Task: estimate the r2SCAN result for 6H-perovskite Ru2LaBa3O9.
Answer: density 6.40 g/cm³, decomposition energy ΔE_d (compound minus competing phases) -2 meV atom⁻¹ and cohesive energy per atom 5.66 eV atom⁻¹

Task: estimate the r2SCAN result for barium lead oxide (Ba3PbO) (space group Imma).
Answer: density 6.37 g/cm³, decomposition energy ΔE_d (compound minus competing phases) -55 meV atom⁻¹, cohesive energy per atom 3.95 eV atom⁻¹ and N(E_F) 0.02 per eV per atom

Q: What does r2SCAN give for zirconium nickel silicide (Zr2Ni3Si5) (space group Ibam)?
A: The density is 6.02 g/cm³, the decomposition energy ΔE_d (compound minus competing phases) is 53 meV atom⁻¹, the cohesive energy per atom is 5.55 eV atom⁻¹ and the N(E_F) is 0.23 per eV per atom.

Q: What does r²SCAN+rVV10 give for K2PbHgTe4 (space group I-42m)?
A: The density is 6.10 g/cm³, the decomposition energy ΔE_d (compound minus competing phases) is 70 meV atom⁻¹ and the cohesive energy per atom is 2.59 eV atom⁻¹.

Task: estimate the HSE06 result for Al7Si16BC16N8 (space group P3m1).
Answer: density 3.26 g/cm³ and decomposition energy ΔE_d (compound minus competing phases) 55 meV atom⁻¹

Q: What does r2SCAN give for lanthanum copper rhodium oxide (La7Cu6RhO21) (space group P-1)?
A: The density is 7.28 g/cm³, the decomposition energy ΔE_d (compound minus competing phases) is 5 meV atom⁻¹ and the cohesive energy per atom is 5.59 eV atom⁻¹.

Q: What does r²SCAN+U+rVV10 give for O1-CoO2?
A: The density is 5.11 g/cm³.

Task: estimate the r2SCAN result for scandium titanium nitride (ScTiN) (space group R-3m).
Answer: density 4.21 g/cm³, decomposition energy ΔE_d (compound minus competing phases) 71 meV atom⁻¹, cohesive energy per atom 5.90 eV atom⁻¹ and N(E_F) 0.58 per eV per atom

Q: What does r2SCAN give for Dy2O2CN2 (space group P-3m1)?
A: The density is 6.80 g/cm³ and the decomposition energy ΔE_d (compound minus competing phases) is -73 meV atom⁻¹.

When MoSi2 (tetragonal C11, I4/mmm) is measured, the density is 6.3 g/cm³ (directly measured).
Task: estimate the r2SCAN result for molybdenum silicide (MoSi2) (space group Pnma).
Answer: density 5.98 g/cm³, decomposition energy ΔE_d (compound minus competing phases) 8 meV atom⁻¹, cohesive energy per atom 5.45 eV atom⁻¹ and N(E_F) 0.07 per eV per atom

Task: estimate the r2SCAN result for indium hafnium bromide (In2HfBr6) (space group Fm-3m).
Answer: density 5.02 g/cm³, decomposition energy ΔE_d (compound minus competing phases) 20 meV atom⁻¹ and cohesive energy per atom 3.38 eV atom⁻¹

Task: estimate the r²SCAN+rVV10 result for NaSbO4H2 (space group C2/m).
Answer: density 3.99 g/cm³, decomposition energy ΔE_d (compound minus competing phases) 27 meV atom⁻¹ and cohesive energy per atom 4.02 eV atom⁻¹

Task: estimate the r2SCAN result for VPaSiO7 (space group P213).
Answer: density 3.81 g/cm³, decomposition energy ΔE_d (compound minus competing phases) 16 meV atom⁻¹ and cohesive energy per atom 6.67 eV atom⁻¹

Q: What does r2SCAN give for strontium scandium zirconium nitride (SrScZr2N4) (space group R-3m)?
A: The density is 5.90 g/cm³, the decomposition energy ΔE_d (compound minus competing phases) is 7 meV atom⁻¹, the cohesive energy per atom is 6.37 eV atom⁻¹ and the N(E_F) is 0.17 per eV per atom.

Task: estimate the r2SCAN result for titanium ruthenium oxide (Ti2RuO6) (space group Pmma).
Answer: density 5.16 g/cm³, decomposition energy ΔE_d (compound minus competing phases) 26 meV atom⁻¹, cohesive energy per atom 6.22 eV atom⁻¹ and N(E_F) 0.20 per eV per atom

Task: estimate the r2SCAN result for the Zr-Ag-In compound ZrAgIn (space group Pnma).
Answer: density 8.46 g/cm³, decomposition energy ΔE_d (compound minus competing phases) 116 meV atom⁻¹, cohesive energy per atom 3.83 eV atom⁻¹ and N(E_F) 0.62 per eV per atom